Within HSE06+D3, a sheet of Si2Te2I (P-1) (4 layers) is found to have a cleavage energy of 0.1 J m⁻².

Within DFT (r2SCAN), the Y-Ga-Sn compound Y6GaSn2 (P-62m, no. 189) is found to have a N(E) within ~0.2 eV of E_F of 1.352 states/eV per atom.

Within hybrid DFT (HSE06), cerium palladium phosphide (CePdP) (P63/mmc, no. 194) (remark: doubtful: it includes the strain energy of another functional's geometry) is found to have a formation energy from the elements of -1.7 eV atom⁻¹.

potassium antimonide (K3Sb2) (C2/c, no. 15) was studied in DFT (PBEsol), where its mean atomic volume equals 38 A^3/atom.

The (10-10) surface of Nb-Co-Al compound Nb2Co3Al (P63/mmc, no. 194) (12.6 Å film) was studied in DFT (PBEsol), where its electron work function equals 4.4 eV.

A neutral Sc-on-Al antisite in Sc3RuAl2 (P4/mmm) (24-atom cell, from the pure elements) was studied in PET-OMat-S (machine-learned potential), where its ΔE_f equals 1.5 eV.

Within MS2, Ir4Bi4Te3S (R3) (remark: doubtful: it includes the strain energy of another functional's geometry) is found to have a formation energy from the elements of -0.2 eV atom⁻¹.

The (11-20) surface of GaIn3PAs3 (P3m1, no. 156) (10.5 Å film) was studied in HISS (remark: doubtful: it includes the strain energy of another functional's geometry), where its surface energy σ equals 0.6 J m⁻².

The (010) surface of yttrium tungsten nitride (YWN3) (Ama2, no. 40) (14.5 Å film) was studied in vdW-DF-C09 (remark: doubtful: it includes the strain energy of another functional's geometry), where its surface energy σ equals 1.3 J m⁻².

Ta_Zr (next to 1 S and 5 Se) in Zr2Hf2S3Se5 (Pm, no. 6) (1 in 4) was studied in rVV10, where its calculated occupied-unoccupied gap equals 0.000 eV.

Within optB86b-vdW, half-Heusler AlLiSi is found to have a calculated occupied-unoccupied gap of 0.130 eV.

Within DFT (r2SCAN), the (110) surface of Ti-Ni compound Ti5Ni3 (P4/mmm, no. 123) (10.5 Å film) is found to have a N(E) within ~0.2 eV of E_F of 1.065 states/eV per atom.

Li substituting for Mg in Mg2MnO3 (C2/m) (1 in 8) was studied in r2SCANh (remark: doubtful), where its calculated largest E_g near the Fermi energy equals 1.467 eV.

Within DFT (r2SCAN), the (10-10) surface of Cu5Si (P-62m) (3.8 Å film) is found to have an electron work function of 4.2 eV.

Within hybrid DFT (HSE06), rubidium zinc iodide (RbZnI3) (C2/m, no. 12) is found to have a length of lattice vector a of 13.78 angstrom, a lattice parameter b of 10.81 angstrom, a c of 6.050 angstrom, a density of 3.925 g cm⁻³, an average nearest-neighbour interatomic distance of 2.853 angstrom and a lattice parameter β (conventional cell) of 93.26 degrees.

Within DFT (r2SCAN), a (100)-oriented film of manganese zirconium germanide (Mn2ZrGe2) (about 8 Å thick (on the ordered crystal's own axes), with Fe for the outermost Mn) is found to have a magnetic moment per atom of 1.0 μB/atom.

Within DFT (PBEsol), a (0001)-oriented film of barium nickel fluoride (Ba2NiF6) (about 9 Å thick (on the ordered crystal's own axes)) (remark: doubtful) is found to have a vertical distance between the top and bottom atoms of 6.660 angstrom.

V_Fe^0 in strontium iron nickel oxide (Sr2FeNiO6) (Fm-3m, no. 225) (40-atom cell) was studied in DFT (PBEsol) (remark: doubtful), where its total spin magnetic moment of the cell equals 15.72 μB.

Within GLLB-SC, a sheet of ZrTeS4 (C2/m) (1 layer) (remark: doubtful) is found to have a harmonic mean of the directional hole effective masses of 0.386 m_0.

The (100) surface of Ag-Zn compound Ag4Zn (C2/m, no. 12) (9.5 Å film) was studied in DFT (PBEsol), where its electron work function equals 4.1 eV.

Within r2SCAN+D3(BJ)-ATM, the (100) surface of CdGeO3 perovskite (Pnma) (10.6 Å film) (remark: doubtful: the cells may differ in a second way, such as a distortion that only some of them made, so their differences needn't come from the stated change) is found to have a surface energy σ of 1.2 J m⁻².

The (110) surface of Ti-Nb-Mo compound TiNb2Mo (Fm-3m, no. 225) (11.3 Å film) was studied in DFT (LDA) (remark: doubtful), where its N(E) within ~0.2 eV of E_F equals 1.498 states/eV per atom.

The (11-20) surface of calcium indium oxide (Ca3InO) (P63/mmc, no. 194) (13.7 Å film) was studied in DFT (PBEsol), where its surface energy σ equals 0.9 J m⁻².

Within AM05, Al_Rh^0 in W-Rh-Al compound W2RhAl5 (P4/mmm, no. 123) (32-atom cell) is found to have a N(E) within ~0.4 eV of E_F of 0.517 states/eV per atom.